| Formula | System | Theory | Remark | Result |
|---|---|---|---|---|
| amorphous Ga-Zn oxide (Ga:Zn = 5:1) | O atom (bonded to 1 Ga and 2 Zn; 3.11 Å from the defect) at interstitial H (charge -1; as a hydroxyl; nearest metals Ga at 2.3 Å, Ga at 2.4 Å, Ga at 2.6 Å, Ga at 2.7 Å and Zn at 3.1 Å) | DFT-r2SCAN | not checked against measurements; a learned potential made the glass; metals trap two of the electrons; without the cell's charged background, about 0.2 eV higher per unit of positive charge; with the core hole its sign may differ | O 1s binding energy shift in the initial-state approximation, relative to the O mean in the pristine film -0.18 eV; O 1s binding energy shift without final-state effects, relative to the same atom in the absence of the defect 0.05 eV |
| wurtzite aluminium nitride | C incorporated on the N sublattice next to Ti incorporated on the Al sublattice, charge -1, spin 1/2, about Cs symmetry, nucleus: Al with 4 N at 1.85 to 1.90 Å, 3.14 Å from the atom with the most spin, mean of 2 alike | PBEsol on HSE06 geometries | - | Voronoi spin population of the atom 0.007 electrons |
| gas-phase formation of Rh(SiCl3)Cl2 and HCl from RhCl3 and SiHCl3 by silylation | - | PBE0-D3(BJ)//ωB97X-D3(BJ) | not checked against measurements; a ground state's spin is unsure | ΔrH(298 K) -87.9 kJ mol⁻¹ |
| bare (110)-oriented tungsten surface | C atom (bonded to H, 2 C and Ru; one of 4 alike) of intact adsorbed (2,4-dimethylpentadienyl)(ethylcyclopentadienyl)ruthenium, at a coverage of 0.88/nm² | PBEsol ΔSCF on r2SCAN+rVV10 geometries | its lab check passed, but had no case like this; partly dissociated, with a bond stretched by over 18%; a charge-transfer final state, so the main line may lie higher | BE(C 1s) relative to the Fermi edge with single-line experimental calibration 284.58 eV |